When mercury incorporated on the zinc sublattice (Hg_Zn) in Zn2CdMgTe4 (Amm2) (substitution level 1/8) is calculated with MGGAC, the calculated largest eigenvalue gap in the neighborhood of the Fermi level is 2.313 eV and the calculated highest occupied to lowest unoccupied eigenvalue gap is 2.313 eV.

When AlFe5Mn2 (I4/mmm) is calculated with MACE-MPA-0 (machine-learned potential), the formation enthalpy is -0.05 eV/atom.

We ran r2SCAN+D3(BJ) on a sheet of Hf2SnSe5Te (Cm) (1 layer) and found that its cleaving energy is 0.30 J m-2.

We ran HSE on a (010) slab of ordered SnS0.5Te0.5 (Pmc2_1) (thickness t = 4.6 Å) and found that its mean NN distance is 2.660 Å, its geometric slab thickness excluding atomic radii is 2.575 Å and its shortest nearest-neighbor distance is 2.536 Å.

We ran r2SCAN+D4 on AlInCu2Te4 (I-4) (remark: doubtful) and found that its electron band mass is 0.11 m_0.

We ran BLYP+SOC on a (100) slab of Co2Y2Mg3 (Cmmm) (thickness t = 3.7 Å) and found that its magnetic moment is 0.24 μ_B/atom.

We ran DFT-LDA on germanium incorporated on the arsenic sublattice (Ge_As) in BiTl2AsTe4 (P2/m) (substitution level 1/4) and found that its substitution energy E_sub is -0.03 eV.

We ran vdW-DF2 on a (110) slab of MnCs2Cl6 (Fm-3m) (thickness t = 14.3 Å) (remark: doubtful: it includes the strain energy of another functional's geometry) and found that its specific surface energy is 0.20 J m-2.

When Al2In2NPAs2 (Pmm2) is calculated with GGA-PBEsol, the calculated bandgap energy is 0.00 eV.

We ran GW (G0W0@HSE06) on zinc incorporated on the calcium sublattice (Zn_Ca) in cubic pyrochlore Ta2Ca2O7 (substitution level 1/8) and found that its calculated largest eigenvalue gap in the neighborhood of the Fermi level is 4.870 eV and its calculated highest occupied to lowest unoccupied eigenvalue gap is 4.870 eV.

When the (11-20) surface of KTaO3 (R-3) (8.1 Å film) is calculated with r²SCAN, the E_vac − E_CBM is 2.08 eV.

When AuLaBaTe3 (P2_1/m) is calculated with r2SCANh, the calculated largest eigenvalue gap in the neighborhood of the Fermi level is 1.188 eV and the calculated highest occupied to lowest unoccupied eigenvalue gap is 1.188 eV.